Calculated properties

Calculations on AgAuNiBi (P3m1) with PBEsol yield a volumetric mass density of 12.73 g cm⁻³, a mean nearest-neighbour (NN) spacing of 2.665 Å, a lattice parameter along the a axis of 3.213 Å, a lattice constant c of 8.354 Å and an average Bi-site bond length (3 nearest neighbors) of 2.631 Å.
Calculations on the calcium thallium oxide Ca6Tl2O (Fm-3m) with r2SCAN yield a volumetric mass density of 4.520 g cm⁻³, a mean nearest-neighbour (NN) spacing of 2.652 Å, a lattice parameter along the a axis of 9.924 Å and an average Tl-site bond length (12 nearest neighbors) of 3.510 Å.
Calculations on Cr2Ir3Cu (P4/mmm) with PBEsol yield a volumetric mass density of 16.12 g cm⁻³, a mean nearest-neighbour (NN) spacing of 2.568 Å, a lattice parameter along the a axis of 2.671 Å, a lattice constant c of 10.75 Å and an average Ir-site bond length (12 nearest neighbors) of 2.626 Å.
With PBEsol, we obtain for AlBN2 (R3m) a volumetric mass density of 3.333 g cm⁻³, a mean nearest-neighbour (NN) spacing of 1.642 Å, a lattice parameter along the a axis of 2.847 Å, a lattice constant c of 14.01 Å and an average Al-site bond length (4 nearest neighbors) of 1.824 Å.
Calculations on Al2B2N3As (P3m1) with r²SCAN+rVV10 yield a volumetric mass density of 3.057 g cm⁻³, a mean nearest-neighbour (NN) spacing of 1.881 Å, a lattice parameter along the a axis of 2.729 Å, a lattice constant c of 16.22 Å and a mean first-shell distance at the Al site of 2.512 Å.
Calculations on NaAlSiS4 (I-4) with HSE06 yield a volumetric mass density of 2.066 g cm⁻³, a mean nearest-neighbour (NN) spacing of 2.234 Å, a lattice parameter along the a axis of 6.140 Å, a lattice constant c of 8.798 Å and an average Na-site bond length (4 nearest neighbors) of 2.742 Å.
With r2SCAN, we obtain for the scandium gold mercury carbide Sc4AuHgC2 (P-6m2) a volumetric mass density of 7.164 g cm⁻³, a mean nearest-neighbour (NN) spacing of 2.473 Å, a lattice parameter along the a axis of 3.386 Å, a lattice constant c of 14.04 Å and an average Sc-site bond length (3 nearest neighbors) of 2.304 Å.
Calculations on Sn6CuTeSe (P-6) with r2SCAN yield a volumetric mass density of 6.860 g cm⁻³, a mean nearest-neighbour (NN) spacing of 2.953 Å, a lattice parameter along the a axis of 8.202 Å, a lattice constant c of 4.082 Å and a mean first-shell distance at the Sn site of 3.351 Å.
Calculations on TaZrTi2O8 (P422) with r2SCAN yield a volumetric mass density of 6.667 g cm⁻³, a mean nearest-neighbour (NN) spacing of 1.954 Å, a lattice parameter along the a axis of 5.010 Å, a lattice constant c of 4.920 Å and an average Ta-site bond length (8 nearest neighbors) of 2.113 Å.
With HSE06+D3, we obtain for CS2 (Pbcn) (pressurized to 2 GPa) a volumetric mass density of 1.817 g cm⁻³, a mean nearest-neighbour (NN) spacing of 1.539 Å and a minimum nearest-neighbour distance for C of 1.539 Å. In experiments on CS2 (Cmce) at ambient pressure, the density is 1.554 g/cm³.
With HSE06, we obtain for Ba2SnTiO6 (Fm-3m) (-1.5% uniaxial strain along [110]) a volumetric mass density of 6.767 g cm⁻³, a mean nearest-neighbour (NN) spacing of 2.149 Å, a shortest Sn–X distance (X in the first shell) of 2.063 Å, a largest Sn–ligand distance in the first coordination shell of 2.083 Å and an average lateral strain of 0.397 %.
With r2SCAN, we obtain for the scandium indium yttrium phosphide Sc2In3YP6 (P3m1) a volumetric mass density of 4.774 g cm⁻³, a mean nearest-neighbour (NN) spacing of 2.723 Å, a lattice parameter along the a axis of 3.888 Å, a lattice constant c of 18.84 Å and an average P-site bond length (6 nearest neighbors) of 2.740 Å.
Calculations on the titanium tin sulfide TiSn2S6 (P-31m) with r²SCAN+rVV10 yield a volumetric mass density of 3.982 g cm⁻³, a mean nearest-neighbour (NN) spacing of 2.491 Å, a lattice parameter along the a axis of 6.247 Å, a lattice constant c of 5.895 Å and an average Ti-site bond length (6 nearest neighbors) of 2.471 Å.
Calculations on intermetallic W2NiPt (Cmcm) with r2SCAN yield a volumetric mass density of 18.02 g cm⁻³ and a mean nearest-neighbour (NN) spacing of 2.652 Å.
With PBEsol, we obtain for CrMoSi3C5 (R3m) a volumetric mass density of 4.429 g cm⁻³, a mean nearest-neighbour (NN) spacing of 1.904 Å, a lattice parameter along the a axis of 3.096 Å, a lattice constant c of 39.60 Å and an average Cr-site bond length (4 nearest neighbors) of 1.932 Å.
Calculations on ordered TiS1.5Se0.5 (Pm) with r²SCAN+D3(BJ) yield a volumetric mass density of 3.785 g cm⁻³, a mean nearest-neighbour (NN) spacing of 2.433 Å, a lattice parameter along the a axis of 5.815 Å, a unit-cell parameter b of 3.434 Å, a lattice constant c of 5.951 Å and a lattice parameter β (conventional cell) of 90.08 °.
Calculations on AgCu4Mg3Zn (Fmm2) with r2SCAN yield a volumetric mass density of 6.249 g cm⁻³, a mean nearest-neighbour (NN) spacing of 2.613 Å, a lattice parameter along the a axis of 3.780 Å, a unit-cell parameter b of 12.05 Å, a lattice constant c of 11.68 Å and an average Ag-site bond length (12 nearest neighbors) of 2.814 Å.
Calculations on Sr2SiH8 (C2/m) with r2SCAN yield a volumetric mass density of 2.455 g cm⁻³, a mean nearest-neighbour (NN) spacing of 1.872 Å, a lattice parameter along the a axis of 9.354 Å, a unit-cell parameter b of 7.189 Å, a lattice constant c of 4.520 Å and a lattice parameter β (conventional cell) of 109.8 °.
With r2SCAN, we obtain for Pb6HgSTe6 (R3m) a volumetric mass density of 8.145 g cm⁻³, a mean nearest-neighbour (NN) spacing of 3.171 Å, a lattice parameter along the a axis of 4.527 Å, a lattice constant c of 77.23 Å and an average Hg-site bond length (6 nearest neighbors) of 3.105 Å.
Calculations on intermetallic VNi7 (Fm-3m) (+3% equibiaxial strain in (001)) with PBEsol yield a volumetric mass density of 8.899 g cm⁻³, a mean nearest-neighbour (NN) spacing of 2.454 Å, a shortest Ni–X distance (X in the first shell) of 2.454 Å, a largest Ni–ligand distance in the first coordination shell of 2.537 Å and a perpendicular strain ε⊥ along the (001) normal of -3.865 %.
With r2SCAN, we obtain for Ga3B5N7P (P3m1) a volumetric mass density of 4.689 g cm⁻³, a mean nearest-neighbour (NN) spacing of 1.636 Å, a lattice parameter along the a axis of 2.889 Å, a lattice constant c of 19.21 Å and a mean first-shell distance at the B site of 1.685 Å.
Calculations on the gallium niobium oxide GaNbO4 (P1) (P1 ordering, 59% unlike pairs) with r2SCAN yield a volumetric mass density of 4.910 g cm⁻³, a mean nearest-neighbour (NN) spacing of 1.852 Å, a lattice parameter along the a axis of 6.640 Å, a unit-cell parameter b of 7.285 Å and a lattice constant c of 7.831 Å.
Calculations on WTi3S7Te (Pm) with r²SCAN+rVV10 yield a volumetric mass density of 4.674 g cm⁻³, a mean nearest-neighbour (NN) spacing of 2.447 Å, a lattice parameter along the a axis of 5.809 Å, a unit-cell parameter b of 3.331 Å, a lattice constant c of 12.48 Å and a lattice parameter β (conventional cell) of 90.38 °.
Calculations on SrSi4O9 (C2) with HSE06 yield a volumetric mass density of 3.733 g cm⁻³, a mean nearest-neighbour (NN) spacing of 1.698 Å, a lattice parameter along the a axis of 6.989 Å, a unit-cell parameter b of 11.02 Å, a lattice constant c of 4.369 Å and a lattice parameter β (conventional cell) of 114.6 °.
With r²SCAN+rVV10, we obtain for the tungsten zirconium titanium selenide WZrTiSe6 (Cm) a volumetric mass density of 6.544 g cm⁻³, a mean nearest-neighbour (NN) spacing of 2.566 Å, a lattice parameter along the a axis of 18.46 Å, a unit-cell parameter b of 3.543 Å, a lattice constant c of 6.183 Å and a lattice parameter β (conventional cell) of 90.12 °.
Calculations on the sodium mercury tin selenide Na2HgSnSe4 (I-42m) with PBEsol yield a volumetric mass density of 5.703 g cm⁻³, a mean nearest-neighbour (NN) spacing of 2.737 Å, a lattice parameter along the a axis of 7.628 Å, a lattice constant c of 6.818 Å and an average Na-site bond length (10 nearest neighbors) of 3.294 Å.
With PBEsol, we obtain for the vanadium palladium silicide VPdSi (Pnma) a volumetric mass density of 7.539 g cm⁻³, a mean nearest-neighbour (NN) spacing of 2.405 Å, a lattice parameter along the a axis of 6.056 Å, a unit-cell parameter b of 3.728 Å, a lattice constant c of 7.237 Å and an average V-site bond length (15 nearest neighbors) of 2.864 Å.
Calculations on Hg2Sn4Se5Te (P3m1) with PBEsol yield a volumetric mass density of 7.520 g cm⁻³, a mean nearest-neighbour (NN) spacing of 2.934 Å, a lattice parameter along the a axis of 4.221 Å, a lattice constant c of 20.01 Å and an average Hg-site bond length (6 nearest neighbors) of 2.926 Å.
Calculations on the zirconium platinum silicide ZrPtSi (P6_3mc) with r2SCAN yield a volumetric mass density of 10.12 g cm⁻³, a mean nearest-neighbour (NN) spacing of 2.584 Å, a lattice parameter along the a axis of 4.219 Å, a lattice constant c of 6.694 Å and an average Pt-site bond length (7 nearest neighbors) of 2.633 Å.
With r2SCAN, we obtain for the cobalt carbide Co3C (R-3c) a volumetric mass density of 8.124 g cm⁻³, a mean nearest-neighbour (NN) spacing of 1.880 Å, a lattice parameter along the a axis of 4.585 Å, a lattice constant c of 12.72 Å and an average Co-site bond length (2 nearest neighbors) of 1.880 Å. As measured, Co3C (Pnma) has a density of 8.07 g/cm³ (X-ray density).
Calculations on the barium erbium palladium oxide BaEr2PdO5 (Immm) with PBEsol yield a volumetric mass density of 8.655 g cm⁻³, a mean nearest-neighbour (NN) spacing of 2.216 Å, a lattice parameter along the a axis of 3.915 Å, a unit-cell parameter b of 5.692 Å, a lattice constant c of 11.33 Å and an average Pd-site bond length (2 nearest neighbors) of 1.958 Å.
Calculations on intermetallic Li2ZnSn (F-43m) with PBEsol yield a volumetric mass density of 4.956 g cm⁻³, a mean nearest-neighbour (NN) spacing of 2.782 Å, a lattice parameter along the a axis of 6.426 Å and an average Zn-site bond length (8 nearest neighbors) of 2.782 Å.